DFT results

We ran r²SCAN-D4/SMD//B3LYP-D4 with 12 explicit outer waters on the anation of aqueous [MnCl(H$_2$O)$_5$]²⁺ by Cl⁻ yielding [MnCl$_2$(H$_2$O)$_4$]⁺ + H$_2$O (remark: the same calculation in ωB97M-V/SMD missed its lab check; the method's mean absolute error on like measurements is 1.9 log units) and found that its common logarithm of the equilibrium binding constant at 25 °C is -1.6.

We ran harmonic transition-state theory on r²SCAN+rVV10//rev-vdW-DF2 on the reaction CHNH* → CH* + NH* on Al-terminated γ-TiAl(110) (remark: the same calculation in rev-vdW-DF2 missed its lab check on barriers; the slab's lower magnetic state isn't used) and found that its decadic logarithm of the forward rate coefficient in s⁻¹ at 200 °C is 10.0, its decadic logarithm of the forward rate coefficient in s⁻¹ at 300 °C is 10.6, its decadic logarithm of the forward rate coefficient in s⁻¹ at 400 °C is 11.1 and its base-10 logarithm of the per-site reverse rate constant in s⁻¹ at 300 °C and unit coverages is -3.5.

When amorphous indium gallium oxide (1:1 In:Ga) with one O replaced by F (site-averaged (n = 7), host O bonded to 1 In and 2 Ga before substitution) is calculated with hybrid DFT (HSE06) (remark: a learned potential made the glass; not checked against measurements; some sites trap no further electrons; some of its traps are shallow in r2SCAN, and may ionise in a larger cell), the transition level (+1/−1) below E$_c$ is -0.83 eV.

We ran LAK on r²SCAN geometries on a Zn atom (bonded to 4 O; 3.76 Å from the defect) at an O vacancy (charge 0; the missing O was bonded to 2 In and 2 Zn; nearest metals Zn at 1.6 Å, Zn at 1.7 Å, In at 1.9 Å, In at 2.6 Å and Ga at 3.4 Å) in amorphous oxide with a metal composition of In:Ga:Zn = 2:1:2 (remark: such values missed their lab check; a learned potential made the glass) and found that its ⁶⁷Zn NMR quadrupolar coupling parameter C_Q is 9.0 MHz.